[HSE06 on r2SCAN+rVV10 geometries] Sc-doped layered hexagonal AlN (33.3% of cation sites, layers held flat), clamped to the wurtzite phase's (0001) plane at 0% biaxial strain, one quasi-random Al32Sc16N48 cell (remark: not checked against measurements): highest filled level relative to the wurtzite film's (aligned at the anions) = 1.46 eV, lowest empty level relative to the wurtzite film's (aligned at the anions) = -0.63 eV